compound; symmetry; case; functional; remark; result
Mn₂Al; I4/mcm; -; DFT-PBEsol; "not the ground state; doubtful"; "density of states N(E) averaged over approximately EF ± 0.2 eV 1.129 states/eV per atom; C11 224.7 GPa; C12 213.3 GPa; C13 84.37 GPa; C33 271.7 GPa; C44 119.1 GPa"
Au3Cu; Pm-3m; -3% uniaxial strain along [111]; TASK; doubtful; "density of states N(E) averaged over approximately EF ± 0.2 eV 0.284 states/eV per atom; average band velocity magnitude at EF 9.908 10⁵ m/s"
CMo₂; P3̄m1; -; DFT (LDA); -; "density of states N(E) averaged over approximately EF ± 0.2 eV 0.469 states/eV per atom; average band velocity magnitude at EF 6.421 10⁵ m/s"
Ti₂Mo₂CN; Imm2; -; DFT (LDA); -; density of states N(E) averaged over approximately EF ± 0.2 eV 0.727 states/eV per atom
Ag₃Zn; P6₃/mmc; -; DFT (LDA); -; density of states N(E) averaged over approximately EF ± 0.2 eV 0.246 states/eV per atom
MgTiZr₂C; P4/mmm; -; MS-B86bl; -; density of states N(E) averaged over approximately EF ± 0.2 eV 0.588 states/eV per atom
NiAs-type NbS; -; -2% uniaxial strain along [1-100]; DFT (LDA); -; "density of states N(E) averaged over approximately EF ± 0.2 eV 0.617 states/eV per atom; average band velocity magnitude at EF 5.387 10⁵ m/s; ΔE vs. the undeformed cell 3.638 meV atom⁻¹; σ_uniaxial (tensile > 0) -4.098 GPa"
Sc₂CoAg; P4/mmm; at 6 GPa; r2SCAN+SOC; -; "density of states N(E) averaged over approximately EF ± 0.2 eV 0.549 states/eV per atom; largest atomic spin magnetic moment 1.241 Bohr magnetons; highest atom-resolved orbital moment mL in absolute value 0.041 Bohr magnetons"
HfTe₂; P6₃mc; -; optB88-vdW; -; density of states N(E) averaged over approximately EF ± 0.2 eV 0.235 states/eV per atom
Y₂BiO₂; I4/mmm; +2.4% biaxial strain in the (100) plane, other dimensions held; WC; -; density of states N(E) averaged over approximately EF ± 0.2 eV 0.126 states/eV per atom
Ti₄CdAg; P4/mmm; -; DFT-r2SCAN; -; "density of states N(E) averaged over approximately EF ± 0.2 eV 0.665 states/eV per atom; direction-averaged Drude plasma frequency 3.074 eV; unscreened plasma energy in the basal plane 2.796 eV; Drude plasma energy ħω_p along the c axis 3.565 eV; direction-averaged ρλ 20.23 10⁻¹⁶ Ω m²; ab-plane ρ × λ 22.47 10⁻¹⁶ Ω m²"
NbMo₃; Immm; at 8 GPa; DFT-HSE06; -; "density of states N(E) averaged over approximately EF ± 0.2 eV 0.382 states/eV per atom; average band velocity magnitude at EF 8.852 10⁵ m/s"
ZrMoSiGe; Pmm2; on the lattice of TiMoSiGe; DFT-HSE06; -; density of states N(E) averaged over approximately EF ± 0.2 eV 0.395 states/eV per atom
HfZr₄; Immm; +1% biaxial strain in the (010) plane; WC; -; density of states N(E) averaged over approximately EF ± 0.2 eV 0.948 states/eV per atom
orthorhombic NiGe; Pnma; -; LAK; -; density of states N(E) averaged over approximately EF ± 0.2 eV 0.297 states/eV per atom
Lu₄SnC₂Sb; P6̄m2; -; HSE12s; -; density of states N(E) averaged over approximately EF ± 0.2 eV 0.231 states/eV per atom